Calculated properties

Compound	Space group	Method	Reflection dip wavelength λ$_{dip}$ [nm]	Reflectance at the dip [%]
Zr3Rh2Ir	Cmmm	DFT (r2SCAN)	490	33
YTe2	P4/nmm	r2SCAN+rVV10	570	26
AuCa$_{4}$	#221	DFT (r2SCAN)	430	46
BaNi	#194	r2SCAN+rVV10	660	42